First-principles data

At the DFT (PBEsol) level, SnSi5 (Cmc2_1, no. 36) shows an electronic DOS in a window of about ±0.4 eV centered on the Fermi energy of 0.079 states/eV per atom.

According to HSE06 hybrid DFT, a neutral tungsten-on-tantalum antisite defect in TaW5Mo2 (Pbam, no. 55) (32-atom cell) has an electronic DOS in a window of about ±0.4 eV centered on the Fermi energy of 0.339 states/eV per atom.

According to HSE06+D3(BJ), a neutral Se-on-S antisite in NbMoSSe3 (Pmm2) (24-atom cell) has an electronic DOS in a window of about ±0.4 eV centered on the Fermi energy of 0.294 states/eV per atom.

At the HSE06 hybrid DFT level, gallium substituting for silicon (next to 4 Mo, 2 Si and 4 Ti) in Ti4Mo2Si5 (C2/c, no. 15) (1 in 20) shows an electronic DOS in a window of about ±0.4 eV centered on the Fermi energy of 0.305 states/eV per atom.

At the SCAN+rVV10 level, Ti3Hf2C2N3 (R-3m, no. 166) shows an electronic DOS in a window of about ±0.4 eV centered on the Fermi energy of 0.309 states/eV per atom.

According to r2SCAN+SOC, lithium substituting for zinc in Ru2ZnAl3 (P4/mmm, no. 123) (1 in 4) (remark: doubtful) has an electronic DOS in a window of about ±0.4 eV centered on the Fermi energy of 0.309 states/eV per atom.

According to TM, Hf6NiPd5Ga6 (P-6, no. 174) (middle pair) has an electronic DOS in a window of about ±0.4 eV centered on the Fermi energy of 0.431 states/eV per atom.

At the rMS-RPBEl level, Sc2IrPtIn4 (Amm2, no. 38) shows an electronic DOS in a window of about ±0.4 eV centered on the Fermi energy of 0.441 states/eV per atom.

According to BEEF-vdW, vanadium substituting for indium in rocksalt InSe (Fm-3m, no. 225) (25% V) has an electronic DOS in a window of about ±0.4 eV centered on the Fermi energy of 0.519 states/eV per atom, a spin polarization ratio near the Fermi energy of 28.62 %, a total magnetic moment per cell of 3.042 μ_B and a largest on-site spin moment of 2.789 μ_B.

At the rSCAN level, TiNbCN (P4mm, no. 99) shows an electronic DOS in a window of about ±0.4 eV centered on the Fermi energy of 0.410 states/eV per atom.

At the r2SCAN meta-GGA level, Pt4NaNi11 (Ama2) (far pair) shows an electronic DOS in a window of about ±0.4 eV centered on the Fermi energy of 1.031 states/eV per atom, a spin polarization ratio near the Fermi energy of -70.03 %, a total magnetic moment per cell of 20.91 μ_B, a largest on-site spin moment of 0.989 μ_B and a pair interaction energy (negative = attractive) of 0.041 eV.

According to r2SCAN+SOC, Pt substituting for Rh (next to 10 Ir and 2 Rh) in Ir5Rh3 (Cmmm) (1 in 12) has an electronic DOS in a window of about ±0.4 eV centered on the Fermi energy of 1.057 states/eV per atom.